DFT results

r2SCAN+rVV10 run on orthorhombic Ca1 Ga2 Ni1 (Cmcm) finished: shear modulus = 41 GPa, E-modulus = 103 GPa
GGA-PBEsol run on ScHfNb4 (P-3m1), (10-12) surface finished: surface formation energy = 2.0 J m-2
r2SCAN+rVV10, from the Fermi surface run on hexagonal Hf1 Te1 (P-6m2) finished: mean intraband plasma frequency = 0.90 eV
Boltzmann equation in r2SCAN+rVV10 run on tetragonal Hg1 Sn1 Te4 Zn1 (P-421m), temperature: 300 finished: isotropic average of the lattice thermal conductivity tensor at 300 K (Boltzmann transport, r2SCAN meta-GGA) = 1.09 W/(m K), worst-direction phonon thermal conductivity k_ph at 300 K (Boltzmann transport, r2SCAN) = 0.96 W/(m K), κ_L,max/κ_L,min at 300 K (r2SCAN, BTE) = 1.20, average frequency-normalised phonon linewidth at 300 K (Boltzmann transport, r2SCAN) = 2.30 %, off-diagonal fraction κ_OD/κ_L at 300 K (BTE, r2SCAN) = 6.81 %
Boltzmann equation in PET-MAD, on a structure that the potential relaxed and DFT didn't run on rhombohedral Al1 Ga1 O3 (R-3), temperature: 300 finished: wave-like tunneling fraction of κ_L at 300 K from the Boltzmann transport equation with a machine learning potential = 3.12 %, relative weight of the four-phonon channel in the scattering of phonons that carry heat, from MLIP-based Boltzmann transport at 300 K = 3.4 %, thermal-conductivity-weighted median phonon mean free path at 300 K from the BTE with a machine-learning interatomic potential = 51.9 nm, phonon thermal conductivity along a at 300 K from the BTE with MLIP force constants = 14.41 W/(m K), lattice thermal conductivity along the b axis at 300 K from the Boltzmann transport equation with a machine-learning potential = 14.41 W/(m K), lattice thermal conductivity along the c axis at 300 K (BTE, MLIP) = 16.76 W/(m K)
HSE06 hybrid DFT run on monoclinic Cd1 Ge1 Rb2 Te6 Zn2 (C2/c) finished: theoretical minimum direct band gap = 1.29 eV
r2SCAN meta-GGA run on hexagonal Tm1 Zr2 (P6/mmm) (remark: 4f levels left out) finished: theoretical band gap = 0.0 eV
HSE06+D3 run on tetragonal Ge1 In2 Te1 (I-42d) finished: theoretical minimum direct band gap = 0.65 eV, theoretical band gap with SOC = 0.47 eV, theoretical density = 5.71 g cm⁻³, energy relative to competing phases = 47 meV atom⁻¹
rev-vdW-DF2 run on trigonal Sb1 Te1 (P-3m1) finished: enthalpy of formation = -0.1 eV atom⁻¹
r2SCAN meta-GGA run on orthorhombic Co1 Ge1 Mn1 (Ima2) finished: K_0 = 148 GPa
r2SCAN meta-GGA run on tetragonal C2 Mn1 U1 (P4/nmm) finished: shear modulus = 116.5 GPa, E-modulus = 274 GPa
r2SCAN+rVV10 run on 1T-GeS2, (0001)-oriented surface finished: ionization energy = 6.7 eV